First-principles data

crystal & space group & functional & total magnetic moment per atom [μB per atom] \\
\hline
cesium lithium chloride (CsLiCl2) & I-4m2 & r2SCAN+rVV10 & 0.00 \\
Hf2CoGa8 intermetallic & P4/mmm & r²SCAN & 0.00 \\
silver platinum oxide (AgPt2O5) & C2/c & r²SCAN & 0.00 \\
Ba2MnTeO6 & Fm-3m & r2SCAN+U & 0.00 \\
lithium copper gallium selenide (LiCuGa2Se4) & I-4 & r²SCAN & 0.00 \\
manganese nitride (Mn3N4) & Fd-3m & r²SCAN & 1.29 \\
beryllium aluminum boride (BeAl3B5) & P-62m & PBE & 0.00 \\
triclinic ruthenium tetraphosphide & - & PBE & 0.00 \\